Computed values

- Fdd2 PdF4(110) on R-3m AgScO2(0001): r²SCAN+rVV10 ideal work of separation 1.66 J m⁻², minimum interfacial distance 2.16 angstrom, interface dipole potential 4.52 eV
- Ni$_3$Hf gate electrode on a-SiO$_2$: r²SCAN with HSE06 band edges (remark: a learned potential made the glass; doubtful) p-type Schottky barrier height 5.057 eV
- Si(110) contacted by NbPd$_3$: r2SCAN interface energy E$_{int}$ -0.21 J m⁻²
- junction between Cd$_{0.5}$Mg$_{0.5}$S$_{0.625}$Se$_{0.375}$ and InP (substrate: InP(110)): HSE06 with spin–orbit coupling valence band offset of the first layer with respect to the second layer -1.128 eV, theoretical energy gap of the first layer 2.697 eV, theoretical energy gap of the second layer 1.384 eV
- InGaAs2 [P-4m2]: dielectric-dependent hybrid r²SCAN theoretical energy gap including spin-orbit interaction 0.62 eV; vs observed: Ga0.5In0.5As (alloy, F-43m): band gap 0.81 eV
- PdCoO$_2$(01-15)/GaGeTe(0001) interface: r²SCAN+rVV10 (remark: this method failed a lab check: work of separation) ideal work of separation 1.13 J m⁻²
- cubic ZrO$_2$(111) (distorted by relaxation)/Rh(111) interface: r²SCAN+rVV10 (remark: an idealized interface; this method failed its lab check) inverse interfacial capacitance density in the optical limit -0.2 m²/F, extra SiO₂-equivalent thickness with electronic screening only -0.1 angstrom
- Pmc21 ScAlN2(010) [wurtzite (10-10)] on F-43m GaN(100): r²SCAN+rVV10 ideal work of separation 3.28 J m⁻², minimum interfacial distance 1.77 angstrom, interface dipole potential -0.58 eV